DFT results

r2SCAN+rVV10 with PBEsol's Born charges and ε∞ predicts that perovskite-structured BaTiO3 (0% biaxially strained (110) film, R3m structure, pseudo-cubic axes a ≤ b, single-domain fixed-strain response at 0 K) (remark: this method missed its lab check; the cell is polar, so this may be a frozen ferroelectric's response) has a mean static relative permittivity of 48.0, a static ε_r perpendicular to the film surface of 37.8, a static k-value in the a direction of 47.6, a static ε_r along b of 47.6 and a static k value in the c direction of 48.8.

harmonic transition-state theory on RPBE//rev-vdW-DF2 gives SiH2N(CH3)2(ads) → N(CH3)2(ads) + SiH2(ads) on PtSi(011) with Si termination, axes b < a < c a log₁₀ of the forward rate constant k_f (s⁻¹) at 200 °C of 8.1, a log₁₀ of the forward rate constant k_f (s⁻¹) at 300 °C of 9.0, a log₁₀ of the forward rate constant k_f (s⁻¹) at 400 °C of 9.7 and a 300 °C reverse rate constant per site at unit coverages, log10(k/s⁻¹) of 6.4.

r2SCAN+rVV10 gives Pca2₁ Hf0.25Zr0.75O2 with 3.12% Ce on the cation sites (zero stress, single Zr24Hf7CeO64 SQS, single domain, axis 1 ∥ long axis, axis 3 ∥ P (fluorite reference)) a clamped-ion piezoelectric stress constant e33 of 0.65 C/m², an e33 (internal-strain contribution) of -2.33 C/m² and a clamped-ion elastic modulus C33 of 426 GPa.

r2SCAN molecular dynamics gives the recoil ejection of H from the surface of Si(111) with a monolayer of H in on-top sites (one per top-layer Si) (H recoil perpendicular to and away from the surface, outermost site, 1 H–Si surface bond, cell area 1.15 nm², 0 K) (remark: this method missed its lab check on differences between elements' cohesive energies) a minimum recoil energy for ejection of 3.55 eV and a ratio of the threshold recoil energy T_th to the fixed-atom removal energy E_rem of 1.01.